Simulation summary

compound	symmetry	case	theory	E_form [eV]
MgZr2Al	P4/mmm	neutral V_{Al} defect, 36-atom simulation cell, with respect to the elemental phases	r2SCAN meta-GGA	3.28